First-principles data

## an O vacancy near the interface of amorphous HfO2 on amorphous InGaZn4O7, 5.5 Å into the amorphous HfO2 from interface 2, at a site bonded to 4 Hf
HSE06 results
remark: one site in one model; one charge is only metastable; a nearby site is lower; a lower state of another sort isn't counted; not converged with the cell's size; a lower structure may be missing; this method missed its lab check; includes rebonding
1D configuration coordinate offset ΔQ, charge states +2/0: 15.4 amu^½ Å

## baddeleyite-type HfO2, Ag_i defect, overall spin moment 1 μB when the defect charge is 0, 0 μB when it is -1
DD-r2SCAN results
remark: one charge is never the lowest (negative U)
mass-weighted lattice relaxation ΔQ between the 0 and -1 charge states: 5.91 amu^½ Å
maximum atomic displacement between charge states 0 and -1: 0.63 angstrom

## monoclinic ZrO2 (P21/c), Re_Zr defect, overall spin moment 1 μB when the defect charge is -2, 0 μB when it is -3
HSE06 results
remark: one charge is never the lowest (negative U); the spin is unsure
mass-weighted lattice relaxation ΔQ between the -2 and -3 charge states: 7.59 amu^½ Å
maximum atomic displacement between charge states -2 and -3: 0.90 angstrom

## 4H-SiC, Ni_Si defect, Si_h site, net magnetic moment 3 μB when the charge is -1 and 2 μB when it is -2
HISS results
mass-weighted lattice relaxation ΔQ between the -1 and -2 charge states: 0.66 amu^½ Å
maximum atomic displacement between charge states -1 and -2: 0.09 angstrom